DFT results

Q: What does vdW-DF3-opt2 give for the (110) surface of Sc2PdAg (space group Fm-3m) (7.0 Å film)?
A: The theoretical E$_{gap}$ is 0.00 eV.